Calculated properties

amorphous HfO₂ (6.7 OH per nm²) after substitution of F for OH at 3.3 per nm², recoil ejection of F from the surface, kick along the outward normal to the F atom, which has 2 F-Hf bonds to the surface and lies 1.93 Å below the highest atom, 1.19 nm² cell at 0 K | DFT (r2SCAN) (remark: not checked against measurements; a learned potential made the glass) | neutral F removal energy at frozen geometry: 7.63 eV
rearranged form of fluorinated wurtzite ZnO(10-10), with F, recoil ejection of Zn from the surface, kick along the outward normal to the Zn atom, which has 4 Zn-F and 1 Zn-O bonds to the surface and lies 1.34 Å below the highest atom, 1.34 nm² cell at 0 K | DFT (r2SCAN) (remark: not checked against measurements) | neutral Zn removal energy at frozen geometry: 8.92 eV
clean Cu(110) surface after addition of 2.8 Br/nm², recoil ejection of Br from the surface, kick along the outward normal to the Br atom, which has 2 Br-Cu bonds to the surface and is outermost, 0.72 nm² cell at 0 K | RPBE on r²SCAN geometries (remark: the same calculation in r2SCAN missed its lab check on differences between elements' cohesive energies) | neutral Br removal energy at frozen geometry: 2.79 eV
clean Al(110) surface after addition of 2.2 Cl/nm², recoil ejection of Cl from the surface, kick along the outward normal to the Cl atom, which has 1 Cl-Al bond to the surface and is outermost, 0.90 nm² cell at 0 K | RPBE on r²SCAN geometries (remark: the same calculation in r2SCAN missed its lab check on differences between elements' cohesive energies) | neutral Cl removal energy at frozen geometry: 3.50 eV
initially bare β-Si3N4(10-10), then modified (added HF: 0.8 per nm²), recoil ejection of NH from the surface, kick along the outward normal to the group NH as a whole, which has 2 N-Si bonds to the surface and whose N lies 2.06 Å below the highest atom, 1.32 nm² cell at 0 K | PBEsol on r²SCAN geometries (remark: not checked against measurements) | frozen-fragment dissociation energy for loss of neutral NH: 7.31 eV
hydrogen-terminated silicon (100)-(2×1) with singly capped dimer atoms, modified by adding 2.5 × 10¹⁴ cm⁻² of HF, recoil ejection of H from the surface, kick along the outward normal to the H atom, which has 1 H-Si bond to the surface and lies 0.31 Å below the highest atom, 1.18 nm² cell at 0 K | r²SCAN+rVV10 on r²SCAN geometries (remark: the same calculation in r2SCAN missed its lab check on differences between elements' cohesive energies) | neutral H removal energy at frozen geometry: 3.53 eV
(2×1)-O phase on W(110), with half a monolayer of O in threefold hollow sites, recoil ejection of W from the surface, kick along the outward normal to the W atom, which has 10 W-W and 1 W-O bonds to the surface and lies 1.20 Å below the highest atom, 1.13 nm² cell at 0 K | PBEsol on r²SCAN geometries (remark: the same calculation in r2SCAN missed its lab check on differences between elements' cohesive energies; the free atom's calculated spin isn't the real one's) | neutral W removal energy at frozen geometry: 11.32 eV
initially bare amorphous InGaZnO₄, with O replaced by 2 F at 3.4 per nm², recoil ejection of GaF from the surface, kick along the outward normal to the group GaF as a whole with ligands that it shared with its neighbours, which has 2 Ga-O, 2 Ga-F and 1 F-Zn bonds to the surface and whose Ga lies 1.52 Å below the highest atom, 1.16 nm² cell at 0 K | DFT (r2SCAN) (remark: not checked against measurements; a learned potential made the glass) | frozen-fragment dissociation energy for loss of neutral GaF: 9.86 eV